Computed values

At the PBEsol level, Ni3Co3Mg2C2 [P4mm] shows a density of electronic states g(E) within roughly 0.2 eV on either side of the Fermi level of 0.680 states/eV per atom and a configurational energy (Pmmm ordering taken as zero) of 5.660 meV atom⁻¹. At the MACE-MPA-0 (machine-learned potential) level, TaPb2LaO6 [P4/mmm] (at a pressure of 12 GPa) shows a cell volume per atom of 15 A^3/atom. According to optB88-vdW, NbLaSn2O6 [Fm-3m] has an electron effective mass of 0.27 m₀. At the PBEsol level, KLiGe2 [Imm2] shows a heat of formation of 0.2 eV/atom. At the PBEsol level, FeP2 [Pnnm] (on the lattice of FeAs2) shows an average nearest-neighbour interatomic distance of 2.349 angstrom and an avg. NN distance at the P site (4 neighbors) of 2.366 angstrom. According to PBEsol, layered hexagonal AlN (P63/mmc before relaxation) has an E − EWZ of 91.58 meV atom⁻¹. At the LDA level, CuCl2 [P4/mmm] shows a heat of formation of -0.4 eV/atom. Measurements on CuCl2 (C2/m) find a formation enthalpy of -220.1 kJ/mol (298 K). At the HSE06@PBE level, AlIn2As3 [I-4m2] (under biaxial strain of -2.4% in the (110) plane) shows a computed minimum direct band gap of 0.757 eV.